[r²SCAN on r²SCAN+rVV10 geometries] SrTiO3 glass, reaction Sr-O + H2O → Sr-OH + H-O of one molecule with one Sr-O bond, one site picked for a low TS, d(Sr–O) = 2.63 Å, CN(attacked Sr) = 7 O, CN(leaving O) = 1 Ti + 3 Sr, angles to the bond at O = 90°, 118°, 145° (remark: not checked against measurements; a learned potential made the glass; other bonds change too; the search is unsure in glasses with a metal): energy of the molecule beside the bond before it reacts (relative to the free gas and the empty glass) = -0.88 eV
[DFT-r2SCAN] amorphous mixed oxide of indium, gallium and zinc in the atomic proportions 10:1:1, O atom (bonded to 3 In; to 4 In without the defect; 2.29 Å from the defect) at interstitial H (charge +1; as a hydroxyl; nearest metals In at 2.5 Å, In at 2.6 Å, In at 2.7 Å, In at 2.9 Å and In at 3.1 Å) (remark: such values missed their lab check; a learned potential made the glass; includes a lasting rearrangement of the glass): quadrupole coupling C_Q of ¹⁷O = -2.72 MHz, field-gradient asymmetry η = 0.21
[r²SCAN+rVV10] monoclinic (P21/c) HfO2 with Y on 12.5% of the cation sites and compensating vacancies on 3.12% of the O sites, with the dopants clustered on neighbouring sites, σ = 0, Hf28Y4O62 supercell: monoclinic angle = 98.9 degrees, volume per cation site = 35.07 Å³
[ωB97M-V/SMD//B3LYP-D4] breaking of the Y-O bond in a cluster model of Y2O3, Y(OH)F(H2O)-OY(OH)2(H2O), by HF with H3O⁺ participation in the aqueous phase, via initial addition of the incoming ligand to the metal, 1 M etchant as a preformed complex, 3 added explicit waters (remark: this method missed its lab check; rough, as its top isn't a saddle; the metal has fewer neighbors than in many solids, so may react far more easily than its film; the metal may hold too few waters; ωB97M-V's barriers on metals are below measured ones; forms with a further bridge, which can be much lower, were left out): Gibbs energy barrier at 25 °C (largest rise from the reactants or any minimum reached first) = 53.1 kJ/mol, log10 of the Eyring rate per bond in s⁻¹ (25 °C, 1 mol/L of preassociated etchant) = 3.5
[r²SCAN on r²SCAN+rVV10 geometries] organosilicate glass (SiCOH) with one methyl group to each Si (modelled as Si22C22O33H66), one H2 molecule, at one cell's bottleneck, centred 1.74 Å from the nearest atom of the undisturbed glass, closest contact H to H 2.20 Å (remark: not checked against measurements; the glass is a bond-switching model): barrier to permeation (highest point of the easiest path through the glass, relative to the free gas) = 0.14 eV, barrier to diffusion (highest point of the easiest path through the glass, relative to the lowest site) = 0.17 eV
[r²SCAN with semicore states] amorphous In-Zn oxide (In:Zn = 1:1), O atom (bonded to 3 In and 1 Zn at 1.95 to 2.30 Å), defect-free, quenched sample 3 (remark: such values missed their lab check; a learned potential made the glass): quadrupole coupling C_Q of ¹⁷O = -1.80 MHz
[ωB97M-V/C-PCM//B3LYP-D4] wet-etch step in which H3PO4 in water breaks the Ga-As bond of the GaAs cluster model Ga(OH)2(H2O)-AsH2, 6 extra explicit H2O, [etchant] = 1 M, incoming ligand coordinates to the metal first (remark: this method missed its lab check; the change with temperature is unreliable; the metal has fewer neighbors than in many solids, so may react far more easily than its film; the metal may hold too few waters; ωB97M-V's barriers on metals are below measured ones): log10 of the Eyring rate per bond in s⁻¹ (80 °C, 1 mol/L of etchant) = -1.2, log10 of the Eyring rate per bond in s⁻¹ (160 °C, 1 mol/L of etchant) = 1.3
[DFT-HSE06] CoReB (space group Pnma, No. 62), structure optimized with r2SCAN, axes chosen so that c > a > b: ballistic conductance per area (across the (111) plane) = 0.570 ×10¹⁵ S/m²
[scalar-relativistic PBE0] neutral Ga atom interacting with a neutral Hf atom in vacuum, lowest-energy state found, zero impact parameter, as a function of c.m. collision energy (remark: not checked against measurements): distance of closest approach (at 300 eV) = 0.877 Å, distance of closest approach (at 1000 eV) = 0.656 Å, distance of closest approach (at 3000 eV) = 0.4808 Å
[r²SCAN-D4//ωB97X-D3(BJ)] the gas-phase dissociative ionization e⁻ + CF3 → CF2 + F⁺ + 2 e⁻ (remark: not checked against measurements): thermochemical threshold energy at 0 K = 21.50 eV
[r²SCAN+rVV10] H-covered AlN(0001)-2×2 with N adatoms, reaction H* → H(g) (desorption of a radical) at a surface N adatom, 1.00 nm² cell: length of the N-H bond before it breaks = 1.01 Å
[DFT-r2SCAN] α-quartz SiO2 (space group P3221), Sn on Si's site next to interstitial H, charge -1, C1 symmetry, atom: the defect's H, with 1 O as neighbours: distance H···O (to the nearest acceptor that the O-H faces) = 1.54 Å, distance O···O (to the nearest acceptor that the O-H faces) = 2.53 Å, angle O-H···O (to the nearest acceptor that the O-H faces) = 178 degrees